DFT results

formula	space group	functional	result
NaPdAlF6	P-31c, trigonal	r2SCAN shifted to the HSE06 gap	no(589 nm) 1.51; real part of the refractive index for E ∥ c at 589 nm 1.44
NaSeO2Cl	P21/m	r2SCAN shifted to the HSE06 gap	refractive index at 589 nm for light polarized at 35° to a 1.80; index of refraction at 589 nm for light polarized 21° from the c-axis 2.03; refractive index nb at 589 nm 2.23
K2Li2NpTe4	C2/m, monoclinic	r2SCAN+rVV10 shifted to the HSE06 gap	index of refraction at 589 nm for light polarized 31° from the c-axis 2.31; refractive index at 589 nm for light polarized at 52° to a 2.62; n(589 nm) at 28° from the b axis 2.72
Na2Bi5AuO11	P4/mbm	r2SCAN shifted to the HSE06 gap	no(589 nm) 2.36; real part of the refractive index for E ∥ c at 589 nm 2.48
C13H10N4O	P-1, triclinic	r2SCAN+rVV10 shifted to the HSE06 gap	n(589 nm) at 35° from the b axis 1.56; refractive index at 589 nm for light polarized at 34° to a 1.96; index of refraction at 589 nm for light polarized 22° from the c-axis 2.10
PuHICl	R3m, rhombohedral	r2SCAN+rVV10 shifted to the HSE06 gap	no(589 nm) 2.16; real part of the refractive index for E ∥ c at 589 nm 2.07
LiHAt	C2/m	r2SCAN shifted to the HSE06 gap with spin–orbit coupling	index of refraction at 589 nm for light polarized 23° from the c-axis 1.89; refractive index nb at 589 nm 1.92; refractive index at 589 nm for light polarized at 23° to a 1.95
tavorite-type LiMn(PO4)F	-	r2SCAN+U shifted to the HSE06 gap	refractive index at 589 nm for light polarized at 50° to a 1.66; n(589 nm) at 32° from the b axis 1.79; index of refraction at 589 nm for light polarized 33° from the c-axis 1.90
Fr2MnH5	I4mm, tetragonal	r2SCAN shifted to the HSE06 gap	no(589 nm) 1.79; real part of the refractive index for E ∥ c at 589 nm 1.76
YbThSi2O7	C2, monoclinic	r2SCAN shifted to the HSE06 gap	refractive index approximately perpendicular to (001) at a wavelength of 589 nm 1.98; refractive index nb at 589 nm 2.13; refractive index at 589 nm for light polarized at 6° to a 2.21
C12H7Cl2NO6	Pc, monoclinic	r2SCAN+rVV10 shifted to the HSE06 gap	index of refraction at 589 nm for light polarized 32° from the c-axis 1.67; refractive index nb at 589 nm 1.84; refractive index at 589 nm for light polarized at 54° to a 2.34
C16H12FeN8	C2/c	r2SCAN+rVV10 shifted to the HSE06 gap	refractive index at 589 nm for light polarized at 47° to a 1.73; refractive index nb at 589 nm 1.95; index of refraction at 589 nm for light polarized 40° from the c-axis 2.11
scheelite-type CaSeO4	-	r2SCAN shifted to the HSE06 gap	no(589 nm) 1.81; real part of the refractive index for E ∥ c at 589 nm 1.77
C12H8Cl2MnN4	P2_1/c, monoclinic	r2SCAN+rVV10 shifted to the HSE06 gap	refractive index at 589 nm for light polarized at 19° to a 1.60; refractive index nb at 589 nm 1.83; index of refraction at 589 nm for light polarized 19° from the c-axis 2.03
Ba2CaWN4	Pbca	r2SCAN shifted to the HSE06 gap	a-axis refractive index at 589 nm 2.38; refractive index nb at 589 nm 2.40; real part of the refractive index for E ∥ c at 589 nm 2.37
CsAsO3	P2_1/c, monoclinic	r2SCAN shifted to the HSE06 gap	refractive index nb at 589 nm 1.64; refractive index at 589 nm for light polarized at 53° to a 1.66; index of refraction at 589 nm for light polarized 30° from the c-axis 1.67